{"compound": "a-InGaZnO4 (cooling rate 3 K/ps)", "system": "11 O atoms (those within 4 Å of the defect) at an O vacancy (charge +2; the missing O was bonded to 1 In, 2 Ga and 1 Zn; nearest metals In at 2.2 Å, Zn at 2.4 Å, Ga at 2.5 Å, Ga at 2.8 Å and In at 3.1 Å)", "method": "DFT-r2SCAN", "remark": "not checked against measurements; a learned potential made the glass; without the cell's charged background, about 0.2 eV higher per unit of positive charge", "mean initial-state ΔEB(O 1s) relative to the same atoms with no defect [eV]": 0.27}